| crystal | symmetry | theory | result |
|---|---|---|---|
| CuIn3Sb2Te2 | P-4m2 | r²SCAN | mean free path above which phonons carry half of the heat at 300 K (Boltzmann transport, r²SCAN) 103.6 nm; r2SCAN BTE 4ph share of heat-carrying phonon scattering at T = 300 K 17.9 % |
| Gd3InO6 | R-3 | r²SCAN | mean free path above which phonons carry half of the heat at 300 K (Boltzmann transport, r²SCAN) 116.1 nm; r2SCAN BTE 4ph share of heat-carrying phonon scattering at T = 300 K 3.0 % |
| rhombohedral Y6IrO12 | R-3, no. 148 | r²SCAN | mean free path above which phonons carry half of the heat at 300 K (Boltzmann transport, r²SCAN) 45.8 nm; r2SCAN BTE 4ph share of heat-carrying phonon scattering at T = 300 K 7.3 % |
| GaSn2Sb | I-42d | r2SCAN+rVV10 | mean free path above which phonons carry half of the heat at 300 K (Boltzmann transport, r²SCAN) 263.5 nm; r2SCAN BTE 4ph share of heat-carrying phonon scattering at T = 300 K 14.7 % |
| monoclinic Fe3Si2O8 | P21/c, no. 14 | r²SCAN | mean free path above which phonons carry half of the heat at 300 K (Boltzmann transport, r²SCAN) 37.6 nm; r2SCAN BTE 4ph share of heat-carrying phonon scattering at T = 300 K 4.3 % |
| orthorhombic Ga5As3Te3 | Pmm2, no. 25 | r2SCAN+rVV10 | mean free path above which phonons carry half of the heat at 300 K (Boltzmann transport, r²SCAN) 42.6 nm; r2SCAN BTE 4ph share of heat-carrying phonon scattering at T = 300 K 12.9 % |
| orthorhombic SmV2O6(IO3) | Pbcm, no. 57 | r²SCAN | mean free path above which phonons carry half of the heat at 300 K (Boltzmann transport, r²SCAN) 5.9 nm; r2SCAN BTE 4ph share of heat-carrying phonon scattering at T = 300 K 14.4 % |
| orthorhombic ordered Sc3.5In1.5N | Cmmm, no. 65 | r²SCAN | mean free path above which phonons carry half of the heat at 300 K (Boltzmann transport, r²SCAN) 51.0 nm; r2SCAN BTE 4ph share of heat-carrying phonon scattering at T = 300 K 4.7 % |
| trigonal ZrTi3In2N2 | P3m1, no. 156 | r²SCAN | mean free path above which phonons carry half of the heat at 300 K (Boltzmann transport, r²SCAN) 35.6 nm; r2SCAN BTE 4ph share of heat-carrying phonon scattering at T = 300 K 6.0 % |
| monoclinic Mn3OF5 | C2/m, no. 12 | r²SCAN | mean free path above which phonons carry half of the heat at 300 K (Boltzmann transport, r²SCAN) 13.4 nm; r2SCAN BTE 4ph share of heat-carrying phonon scattering at T = 300 K 10.3 % |
| rhombohedral Sc2GeSe | R-3m, no. 166 | r2SCAN+rVV10 | mean free path above which phonons carry half of the heat at 300 K (Boltzmann transport, r²SCAN) 26.4 nm; r2SCAN BTE 4ph share of heat-carrying phonon scattering at T = 300 K 9.0 % |
| Ca2B6O11 | P21/c | r²SCAN | mean free path above which phonons carry half of the heat at 300 K (Boltzmann transport, r²SCAN) 41.4 nm; r2SCAN BTE 4ph share of heat-carrying phonon scattering at T = 300 K 6.1 % |
| trigonal MnTi2S6 | P-3m1, no. 164 | r2SCAN+rVV10 | mean free path above which phonons carry half of the heat at 300 K (Boltzmann transport, r²SCAN) 47.3 nm; r2SCAN BTE 4ph share of heat-carrying phonon scattering at T = 300 K 8.2 % |
| trigonal Ge2Te3 | P-31m, no. 162 | r2SCAN+rVV10 | mean free path above which phonons carry half of the heat at 300 K (Boltzmann transport, r²SCAN) 30.2 nm; r2SCAN BTE 4ph share of heat-carrying phonon scattering at T = 300 K 6.0 % |
| rhombohedral Ac6IrO12 | R-3, no. 148 | r²SCAN | mean free path above which phonons carry half of the heat at 300 K (Boltzmann transport, r²SCAN) 43.0 nm; r2SCAN BTE 4ph share of heat-carrying phonon scattering at T = 300 K 4.7 % |
| TaNbW2S8 | Pmm2 | r2SCAN+rVV10 | mean free path above which phonons carry half of the heat at 300 K (Boltzmann transport, r²SCAN) 168.3 nm; r2SCAN BTE 4ph share of heat-carrying phonon scattering at T = 300 K 4.3 % |
| rhombohedral Y2SiTe | R-3m, no. 166 | r²SCAN | mean free path above which phonons carry half of the heat at 300 K (Boltzmann transport, r²SCAN) 42.5 nm; r2SCAN BTE 4ph share of heat-carrying phonon scattering at T = 300 K 13.6 % |
| mullite-type YMn2O5 | - | r²SCAN | mean free path above which phonons carry half of the heat at 300 K (Boltzmann transport, r²SCAN) 87.4 nm; r2SCAN BTE 4ph share of heat-carrying phonon scattering at T = 300 K 2.6 % |
| trigonal BiZrRuO6 | P312, no. 149 | r²SCAN | mean free path above which phonons carry half of the heat at 300 K (Boltzmann transport, r²SCAN) 5.2 nm; r2SCAN BTE 4ph share of heat-carrying phonon scattering at T = 300 K 17.8 % |
| cubic CdPo | F-43m, no. 216 | r²SCAN | mean free path above which phonons carry half of the heat at 300 K (Boltzmann transport, r²SCAN) 153.9 nm; r2SCAN BTE 4ph share of heat-carrying phonon scattering at T = 300 K 61.0 % |
| monoclinic InAsTe3 | P21/m, no. 11 | r2SCAN+rVV10 | mean free path above which phonons carry half of the heat at 300 K (Boltzmann transport, r²SCAN) 21.2 nm; r2SCAN BTE 4ph share of heat-carrying phonon scattering at T = 300 K 6.5 % |
| rhombohedral Bi3InSe6 | R3m, no. 160 | r2SCAN+rVV10 | mean free path above which phonons carry half of the heat at 300 K (Boltzmann transport, r²SCAN) 15.1 nm; direction-averaged phonon thermal conductivity of the isotopically pure crystal at 300 K from the Boltzmann transport equation with r2SCAN 1.01 W m-1 K-1; r2SCAN BTE 4ph share of heat-carrying phonon scattering at T = 300 K 11.0 %; largest eigenvalue of κ_lat (r2SCAN, phonon BTE, T = 300 K) 1.30 W m-1 K-1 |
| Y4C7 | P21/c | r²SCAN | mean free path above which phonons carry half of the heat at 300 K (Boltzmann transport, r²SCAN) 41.6 nm; r2SCAN BTE 4ph share of heat-carrying phonon scattering at T = 300 K 6.0 % |
| trigonal ZrTeSe | P3m1, no. 156 | r2SCAN+rVV10 | mean free path above which phonons carry half of the heat at 300 K (Boltzmann transport, r²SCAN) 53.7 nm; r2SCAN BTE 4ph share of heat-carrying phonon scattering at T = 300 K 5.3 % |